Calculated properties

crystal, symmetry, case, method, result
omega-IrCu2Al7, -, -, r2SCAN, energy width of the hyperbolic regime 0.00 eV; chroma C* 1; CIELAB lightness 82; color coordinate a* -1; b* (yellowness/blueness) -1; lowest plasma energy ħω_p over all polarisations 2.54 eV
rhombohedral I2 Te1 Y2, "R-3m, #166", -, "r2SCAN+rVV10, from the Fermi surface", average plasma frequency 3.11 eV
monoclinic La1 O3 Tl1, "P21/m, #11", -, G0W0 from r2SCAN (with r2SCAN's spin-orbit coupling added), calculated smallest direct gap from G0W0 with spin-orbit coupling 3.21 eV; calculated G0W0+SOC direct–fundamental gap difference 0.27 eV
rhombohedral As1 In1 Se1 Zn1, "R3m, #160", -, G0W0 from r2SCAN, calculated G₀W₀ quasiparticle gap to which the spectrum is aligned 1.16 eV; calculated Eg^G₀W₀ 1.16 eV
monoclinic Cu2 Ge4 La3, "C2/m, #12", -, r2SCAN, calculated energy band gap 0.0 eV
orthorhombic Ir3 Li1, "Imm2, #44", (010) face, r2SCAN, surface energy 2.3 J m-2
Ag2In2TeSe3, C2, -, r2SCAN, "κL along the highest-κ direction at 300 K (r2SCAN, BTE) 1.02 W/mK"
Zr4Ga5, I4/mmm, -, r2SCAN, atomic volume 19 Å³/atom
Zr2AlN, P63/mmc, -, r2SCAN, "clean-limit London penetration depth (r2SCAN, with any spin-orbit correction) 57 nm; intrinsic coherence length ξ0 (r²SCAN, SOC-corrected where applicable) 1817 nm; product λ⟨ω²⟩ of EPC constant and mean square phonon frequency in r2SCAN, with any SOC correction 367 meV²; r2SCAN logarithmically averaged phonon energy ħω_log, with the spin-orbit coupling correction if any 24.4 meV; μ₀H_c(0 K) 2 mT"
TiSn2, Fddd, -, r2SCAN, "r2SCAN square-wire resistivity ρ (w = 8 nm, T = 300 K) 36.6 μΩ·cm"
Sc4C3, I-43d, -, r2SCAN, density 3.84 g/cm^3; ΔE vs. competing phases -47 meV per atom; cohesive energy Ec 6.20 eV atom⁻¹
orthorhombic Mg1 O3 Ra2, "Immm, #71", -, r2SCAN, high-frequency dielectric constant 4.08